{"compound": "diffusion of the pair of substitutional Ru and a vacancy on Cu sites along the (211) twin boundary in θ-CuAl2", "method": "RPBE", "remark": "not checked against measurements", "defect formation energy at the boundary minus that of the same defect in bulk CuAl2 [eV]": -0.59}